r²SCAN with half a core hole gives a hydroxyl's O at interstitial H (charge +1) in amorphous InGaZnO4 (a-InGaZnO4) (remark: such values missed their lab check; a learned potential made the glass; some sites aren't minima in HSE06; some sites include a lasting rearrangement of the glass) a centroid of the O K-edge absorption (over 528 to 548 eV, with 1 eV broadening, calibrated to ZnO's measured peak, mean over the 4 sites where it's bonded to 2 In) of 540.12 eV and a centroid of the O K-edge absorption (over 528 to 548 eV, with 1 eV broadening, calibrated to ZnO's measured peak, mean over the 7 sites where it's bonded to 2 In and 1 Ga) of 540.06 eV.
r²SCAN with half a core hole gives the O atom (of those within 4 Å) whose 1s level changes most at an O vacancy (charge 0) in non-crystalline In-Zn oxide of metal composition In:Zn = 1:5 (remark: such values missed their lab check; a learned potential made the glass; some sites may ionize in a larger cell; some sites include a lasting rearrangement of the glass) a centroid of the O K-edge absorption (over 528 to 548 eV, with 1 eV broadening, calibrated to ZnO's measured peak, mean over 24 sites) of 538.59 eV, a centroid of the O K-edge absorption (over 528 to 548 eV, with 1 eV broadening, calibrated to ZnO's measured peak, lowest of 24 sites) of 538.09 eV, a centroid of the O K-edge absorption (over 528 to 548 eV, with 1 eV broadening, calibrated to ZnO's measured peak, highest of 24 sites) of 539.04 eV, a scatter (1σ) of the centroid of the O K-edge absorption (over 24 sites) of 0.26 eV, a centroid of the O K-edge absorption (over 528 to 548 eV, with 1 eV broadening, calibrated to ZnO's measured peak, mean over the 9 sites where it's bonded to 1 In and 3 Zn) of 538.55 eV and a centroid of the O K-edge absorption (over 528 to 548 eV, with 1 eV broadening, calibrated to ZnO's measured peak, mean over the 8 sites where it's bonded to 4 Zn) of 538.72 eV.
LAK with a full core hole on r²SCAN geometries predicts that the O atom (of those within 4 Å) whose 1s level changes most at an O vacancy (charge +2) in amorphous oxide with a metal composition of In:Ga:Zn = 1:3:6 (remark: such values missed their lab check; a learned potential made the glass; some sites aren't minima in HSE06; most sites include a lasting rearrangement of the glass) has a centroid of the O K-edge absorption (over 528 to 548 eV, with 1 eV broadening, calibrated to ZnO's measured peak, mean over 37 sites) of 538.51 eV, a centroid of the O K-edge absorption (over 528 to 548 eV, with 1 eV broadening, calibrated to ZnO's measured peak, lowest of 37 sites) of 538.09 eV, a centroid of the O K-edge absorption (over 528 to 548 eV, with 1 eV broadening, calibrated to ZnO's measured peak, highest of 37 sites) of 539.01 eV, a scatter (1σ) of the centroid of the O K-edge absorption (over 37 sites) of 0.22 eV, a centroid of the O K-edge absorption (over 528 to 548 eV, with 1 eV broadening, calibrated to ZnO's measured peak, mean over the 4 sites where it's bonded to 2 Ga and 1 Zn) of 538.71 eV and a centroid of the O K-edge absorption (over 528 to 548 eV, with 1 eV broadening, calibrated to ZnO's measured peak, mean over the 3 sites where it's bonded to 2 Ga and 2 Zn) of 538.26 eV.
r²SCAN with half a core hole gives the O atom (of those within 4 Å) whose 1s level changes most at an O vacancy (charge 0) in amorphous oxide with a metal composition of In:Ga:Zn = 2:1:2 (remark: such values missed their lab check; a learned potential made the glass; some sites may ionize in a larger cell; some sites include a lasting rearrangement of the glass) a centroid of the O K-edge absorption (over 528 to 548 eV, with 1 eV broadening, calibrated to ZnO's measured peak, mean over the 5 sites where it's bonded to 2 In, 1 Ga and 1 Zn) of 538.49 eV, a centroid of the O K-edge absorption (over 528 to 548 eV, with 1 eV broadening, calibrated to ZnO's measured peak, mean over the 3 sites where it's bonded to 1 In and 2 Ga) of 538.92 eV, a shift of the onset of the O K-edge absorption (relative to the same atom without the defect, mean over 27 sites) of -0.32 eV and a shift of the onset of the O K-edge absorption (relative to the same atom without the defect, lowest of 27 sites) of -1.46 eV.